Simulation summary

At the PET-OMat-S (machine-learned potential) level, sodium yttrium sulfide [I41/amd] shows an E_f of -1.84 eV/atom.
According to DFT (PBEsol), V3Ti2 [Fmmm] (remark: without LO-TO splitting) has a maximum zone-center phonon frequency (no LO-TO splitting) of 244 cm-1.